TaWSi2 (Amm2)
functional: HSE03
volume: 14.7 Å³ per atom

cesium lithium sulfide CsLiS (P6̄m2, no. 187)
functional: PBEsol
volume: 26.4 Å³ per atom